DFT results

According to B2GP-PLYP-D3(BJ)//ωB97X-D3(BJ), dissociative electron ionisation of an isolated CH3OO molecule giving neutral OCH3, O⁺ and 2 outgoing electrons (parent molecule: methylperoxyl radical) (remark: not checked against measurements) has a 0 K thermochemical limit for the reaction of 16.10 eV.
According to harmonic transition-state theory on optB88-vdW//rev-vdW-DF2, the reaction Cu(iPr-amd)* → Cu* + iPr-amd* on Al-terminated θ-CuAl2(001) precovered with 3.8 CH3 per nm² (1.83 nm² cell, iPr-amd: N,N'-diisopropylacetamidinate) (remark: the same calculation in rev-vdW-DF2 missed its lab check on clean surfaces' barriers; the surface itself rearranges; the layer rearranges into a lower form than its reference; the search may have missed a lower arrangement of the layer; may be too fast, as any rise to the separated fragments isn't counted) has a log10 of the forward rate coefficient in s⁻¹ at 200 °C of 4.3, a log10 of the forward rate coefficient in s⁻¹ at 300 °C of 5.7, a log10 of the forward rate coefficient in s⁻¹ at 400 °C of 6.6 and a decadic logarithm of the reactive sticking coefficient at 300 °C in the absence of blocking by the layer of 0.0.
According to HSE06, Cl substituting for S beside an empty S site in the other S sublayer of an unsupported 2H-MoS2 monolayer (remark: such values missed their lab check) has a (+1/0) defect level above the top of the valence band of 0.75 eV, a (+1/0) defect level below the bottom of the conduction band of 1.47 eV, a vacuum-aligned ε(+1/0) of -5.63 eV, a (0/−1) defect level above the top of the valence band of 1.81 eV, a (0/−1) defect level below the bottom of the conduction band of 0.41 eV and a vacuum-aligned ε(0/-1) of -4.56 eV.
According to LC-ωPBE-D3(BJ)/SMD//B3LYP-D4, the aqueous cleavage of the Si-N bond of Si(NH2)3-NHSiH3 (a cluster model of silicon nitride) by H2F3⁻ (3 further explicit waters, etchant at 1 mol/L, associative path) (remark: this method missed its lab check; probably overstates the barrier, as another protonated group would leave first; ωB97M-V's Si-N barriers are far below those from measured etch rates) has an overall free-energy barrier ΔG‡ (25 °C, largest climb from the reactants or any earlier minimum) of 39.3 kJ/mol and a log10 of the reaction rate per bond in 1/s from the Eyring equation at 25 °C with 1 M etchant of 5.9.